Simulation summary

1. K2Ba2NpO6 (space group #12): r2SCAN shifted to the HSE06 gap refractive index in the long-wavelength limit 1.76, optical dielectric constant 3.10, index of refraction at 589 nm 1.79, long-wavelength birefringence 0.100, Δn(589 nm) 0.109, Abbe coefficient 35
2. Tl2TbBiSe4 (space group #10): r2SCAN+rVV10 shifted to the HSE06 gap refractive index in the long-wavelength limit 3.30, optical dielectric constant 10.9, index of refraction at 589 nm 4.10, long-wavelength birefringence 0.128, Δn(589 nm) 0.225, E_onset (direct absorption, α = 1/μm) 1.74 eV
3. RbCoBr3 (space group #194): r2SCAN+U+rVV10 shifted to the HSE06 gap refractive index in the long-wavelength limit 1.85, optical dielectric constant 3.42, index of refraction at 589 nm 1.89, long-wavelength birefringence 0.022, Δn(589 nm) 0.023, Abbe coefficient 27
4. Cu2CdSiTeSe3 (space group Cm): r2SCAN shifted to the HSE06 gap refractive index in the long-wavelength limit 2.84, optical dielectric constant 8.08, index of refraction at 589 nm 3.17, long-wavelength birefringence 0.090, Δn(589 nm) 0.119, E_onset (direct absorption, α = 1/μm) 1.44 eV
5. SrZn(OH)4·H2O (space group #2): r2SCAN shifted to the HSE06 gap refractive index in the long-wavelength limit 1.56, optical dielectric constant 2.44, index of refraction at 589 nm 1.57, long-wavelength birefringence 0.020, Δn(589 nm) 0.021, Abbe coefficient 60
6. LaVO4 (space group #14): r2SCAN shifted to the HSE06 gap refractive index in the long-wavelength limit 2.06, optical dielectric constant 4.25, index of refraction at 589 nm 2.11, long-wavelength birefringence 0.117, Δn(589 nm) 0.127, Abbe coefficient 30
7. ZnVO(SeO3)2 (space group #14): r2SCAN+U shifted to the HSE06 gap refractive index in the long-wavelength limit 1.88, optical dielectric constant 3.54, index of refraction at 589 nm 1.92, long-wavelength birefringence 0.077, Δn(589 nm) 0.083, Abbe coefficient 34
8. C11H13NO3 (space group #2): r2SCAN+rVV10 shifted to the HSE06 gap refractive index in the long-wavelength limit 1.74, optical dielectric constant 3.03, index of refraction at 589 nm 1.79, long-wavelength birefringence 0.388, Δn(589 nm) 0.446, Abbe coefficient 20
9. Rb4PbBr6 (space group #167): r2SCAN shifted to the HSE06 gap + SOC refractive index in the long-wavelength limit 1.81, optical dielectric constant 3.27, index of refraction at 589 nm 1.87, long-wavelength birefringence 0.006, Δn(589 nm) 0.006, Abbe coefficient 18
10. La2Ti2O7 (space group C2/m): r2SCAN shifted to the HSE06 gap refractive index in the long-wavelength limit 1.91, optical dielectric constant 3.65, index of refraction at 589 nm 1.95, long-wavelength birefringence 0.041, Δn(589 nm) 0.043, Abbe coefficient 35
11. Sr2I3Cl (space group #12): r2SCAN+rVV10 shifted to the HSE06 gap refractive index in the long-wavelength limit 1.87, optical dielectric constant 3.48, index of refraction at 589 nm 1.91, long-wavelength birefringence 0.017, Δn(589 nm) 0.020, Abbe coefficient 27
12. Na2Np2HfS6 (space group C2/m): r2SCAN shifted to the HSE06 gap refractive index in the long-wavelength limit 2.61, optical dielectric constant 6.83, index of refraction at 589 nm 2.69, long-wavelength birefringence 0.642, Δn(589 nm) 0.651, E_onset (direct absorption, α = 1/μm) 1.62 eV
13. Li3NiCr3S8 (space group #166): r2SCAN shifted to the HSE06 gap refractive index in the long-wavelength limit 3.10, optical dielectric constant 9.61, index of refraction at 589 nm 3.13, long-wavelength birefringence 0.538, Δn(589 nm) 0.806, E_onset (direct absorption, α = 1/μm) 1.15 eV
14. C4H4N2O2 (space group #61): r2SCAN+rVV10 shifted to the HSE06 gap refractive index in the long-wavelength limit 1.62, optical dielectric constant 2.64, index of refraction at 589 nm 1.64, long-wavelength birefringence 0.221, Δn(589 nm) 0.232, Abbe coefficient 57
15. C14H12F2MnO6 (space group #14): r2SCAN+rVV10 shifted to the HSE06 gap refractive index in the long-wavelength limit 1.72, optical dielectric constant 2.94, index of refraction at 589 nm 1.75, long-wavelength birefringence 0.338, Δn(589 nm) 0.373, Abbe coefficient 25
16. TlPbAlF6 (space group #74): r2SCAN shifted to the HSE06 gap + SOC refractive index in the long-wavelength limit 1.68, optical dielectric constant 2.83, index of refraction at 589 nm 1.71, long-wavelength birefringence 0.010, Δn(589 nm) 0.012, Abbe coefficient 34